Q: What does r2SCAN+rVV10 give for InGa3N4(010) [wurtzite (11-20)] on AlGaN2(100) [wurtzite (11-20)]?
A: The work per unit area to separate the interface into two free surfaces is 4.76 J m-2, the shortest interfacial contact distance is 1.84 Å and the interface dipole is 0.02 eV.

Task: estimate the r2SCAN+rVV10 result for R-3m NaLuS2(10-14) on F-43m ThNiSn(110).
Answer: work per unit area to separate the interface into two free surfaces 0.87 J m-2, shortest interfacial contact distance 2.88 Å and interface dipole -0.28 eV